DFT results

compound  system  functional  remark  result
threefold-coordinated Si with two O and one Si neighbours and an unpaired dangling bond, near the SiO2/Si(001) interface (model 2)  0.9 Å into the amorphous SiO2 from interface 1, total charge 0, reaction: Si-H + HCl → Si-Cl + H2  r2SCAN+rVV10  one path at one site in one model; not checked against measurements  IS energy vs. isolated neutral passivated site + HCl(g) -0.38 eV; E(TS) w.r.t. isolated passivated site (q = 0) + gas-phase HCl 1.06 eV; energy of the final state with respect to the neutral passivated site alone and a free HCl molecule -0.34 eV; E(separated products) − E(separated reactants) -0.94 eV
a Si dangling bond (backed by two Si and one O) near the interface of HfO2/SiO2 on Si(001)  0.6 Å into the Si from interface 1, the upper (001) face of Si against SiO2, total charge 0, reaction: Si-H + HCl → Si-Cl + H2  HISS  one path at one site in one model; not checked against measurements  IS energy vs. isolated neutral passivated site + HCl(g) -0.56 eV; E(TS) w.r.t. isolated passivated site (q = 0) + gas-phase HCl 2.12 eV; E(separated products) − E(separated reactants) -0.31 eV